Within r²SCAN, ordered Zr0.5Ti0.5Si in Pmn2_1, orthorhombic ((010) plane strained biaxially by -1%) is found to have a calculated energy gap of 0.0 eV.
Within LDA, Nb2CoNiSi2 in R-3m, rhombohedral (in the unit cell of W2CoNiSi2) is found to have a calculated energy gap of 0.0 eV.
lanthanum tantalate (LaTaO4) in Cmmm, orthorhombic was studied in LDA, where its calculated energy gap equals 2.3 eV.
Within r²SCAN, Ba2CaTi3O9 in Cmm2, orthorhombic is found to have a calculated energy gap of 2.5 eV.